First-principles data

formula	space group	system	functional	remark	r2SCAN dissociative adsorption energy of H₂S (adjacent fragments) [eV]
tetragonal Pd₄Mn	No. 87	(121) face	DFT-r2SCAN	on (121), S next to Mn and Pd, H to Pd	-1.58